crystal  space group  case  method  remark  result
Co5Ag3  Cmmm  -  GGA-PBEsol  -  total magnetic moment per atom 1.04 Bohr magnetons per atom
B19 WIr  -  (110) face, 10.5 Å thin film  HSE  doubtful: it includes the strain energy of another functional's geometry  surface energy σ 3.65 J/m^2
tetragonal Bi2O2Se  I4/mmm, No. 139  Re_Bi defect, sublattice concentration 1/18  r2SCANh  -  computed E_gap (HOMO-LUMO) 0.661 eV; total spin magnetic moment of the cell 2 Bohr magnetons
ScIn2N3  Immm  (010) surface, 4.6 Å film  r²SCAN  -  valence band maximum below the vacuum level 4.26 eV
orthorhombic Pt-Zn-Al compound Pt5Zn2Al  Pbam, No. 55  Pd_Pt defect (next to 1 Al, 7 Pt and 4 Zn), sublattice concentration 1/20  r2SCAN+SOC  doubtful: it includes the strain energy of another functional's geometry  ΔE_sub -0.10 eV
orthorhombic ScHf2NiCu2Al3  Amm2, No. 38  -  MACE-MPA-0 (machine-learned potential)  -  B0 114 GPa
orthorhombic In4GeS3  Pmmn, No. 59  (100) face, 11.1 Å thin film  r²SCAN  -  WF 3.78 eV
orthorhombic Cs2PdAuO4 (cesium palladium gold oxide)  Amm2, No. 38  (010) face, 13.0 Å thin film  BLYP  -  near-Fermi-level density of states (DOS, window half-width ≈ 0.2 eV) 0.748 states/eV per atom
Ti3Ga  Pm-3m  -  HSE  -  near-Fermi-level density of states (DOS, window half-width ≈ 0.2 eV) 0.738 states/eV per atom
orthorhombic Sc3RhCo2Ge3 (scandium rhodium cobalt germanide)  Amm2, No. 38  (010) face, 16.6 Å thin film  r2SCAN+rVV10  -  near-Fermi-level density of states (DOS, window half-width ≈ 0.2 eV) 0.649 states/eV per atom
Al5P2AsSb2  Imm2  -  PET-OMAD-S (machine-learned potential)  -  θD from the mean sound velocity 359.6 K
Rb2NaRhBr6  -  (10-10) film, about 13 Å thick (on the ordered crystal's own axes), with Tl for the outermost Rb  LDA  -  valence band maximum below the vacuum level 6.01 eV
rhombohedral Ca2Pd3Si (calcium palladium silicide)  R-3m, No. 166  -  r2SCAN+rVV10  -  near-Fermi-level density of states (DOS, window half-width ≈ 0.4 eV) 0.342 states/eV per atom
rhombohedral Sc2GeTe  R-3m, No. 166  O_i⁰ defect, 28-atom cell, chemical potentials of the pure elements  HSE  doubtful: it includes the strain energy of another functional's geometry  E_form -2.68 eV
tetragonal Zr-Au compound ZrAu  P4/nmm, No. 129  (001) face, 12.6 Å thin film  HSE  -  WF 3.98 eV
monoclinic Ru8Al15Sb (ruthenium aluminum antimonide)  C2, No. 5  -  AM05  -  largest local spin magnetic moment μ_spin 0.000 Bohr magnetons
tetragonal Mg-La-In compound Mg2La3In  P4/mmm, No. 123  (110) face, 8.3 Å thin film  HISS  -  computed band-gap energy 0.00 eV
Zr4TiZn  P4/mmm  (101) surface, 6.0 Å film  r²SCAN  -  avg. NN distance rNN 2.941 Å; separation of the film's two opposite outermost atomic planes 5.037 Å; minimum nearest-neighbour distance 2.896 Å
AuBi2As  -  (11-20) film, about 10 Å thick (on the ordered crystal's own axes), with Cu for the outermost Au  r²SCAN  -  WF 4.35 eV
monoclinic V-Pd-Ni-Ag compound V6Pd3NiAg2  C2/m, No. 12  -  LDA  doubtful: it includes the strain energy of another functional's geometry  mixing energy relative to V2PdAg and V2PdNi in the P4/mmm structure 8.566 meV atom⁻¹
orthorhombic VCrB2 (vanadium chromium boride)  Amm2, No. 38  Ti_V defect, sublattice concentration 1/7  r2SCAN+SOC  -  ΔE_sub -0.16 eV
tetragonal Hf-Zr-Ag-Au compound Hf4Zr8Ag3Au  I4/mmm, No. 139  -  SCAN+rVV10  doubtful: it includes the strain energy of another functional's geometry  formation energy from the elements -0.19 eV per atom
W-Pt compound WPt2  -  (010) slab, t ≈ 8 Å, outermost Pt atoms replaced with Pd  GGA-PBEsol  -  avg. NN distance rNN 2.693 Å; vertical distance between the top and bottom atoms 5.849 Å; substituent–host NN distance in the slab 2.719 Å
monoclinic Hf2V2C3 (hafnium vanadium carbide)  C2/m, No. 12  (001) face, 10.0 Å thin film  HSE  doubtful  WF 4.09 eV